DFT results

When Al$_2$Cu$_3$Sc [P-3m1, #164] is calculated with r2SCAN, the density is 5.56 g/cm³, the energy above competing phases is 80 meV/atom, the cohesive energy is 4.14 eV/atom and the states at Fermi level is 0.38 per eV per atom.
We ran r2SCAN on Hf$_8$Li$_3$MgN$_{16}$Zr$_4$ [C2/m, #12] and found that its density is 9.52 g/cm³, its energy above competing phases is 27 meV/atom, its cohesive energy is 6.70 eV/atom and its states at Fermi level is 0.13 per eV per atom.
When B$_2$InMg$_2$ [R-3m, #166] is calculated with r2SCAN, the density is 4.25 g/cm³, the energy above competing phases is 33 meV/atom, the cohesive energy is 3.77 eV/atom and the states at Fermi level is 0.23 per eV per atom.
When Y2MoO6 [P2/c] is calculated with r²SCAN+U, the density is 5.51 g/cm³.